According to r²SCAN, K3TiOF5 (space group Cm) has a shortest Ti–O bond length of 1.70 angstrom, a shortest Ti–F bond length of 1.93 angstrom and a shortest K–F bond length of 2.54 angstrom.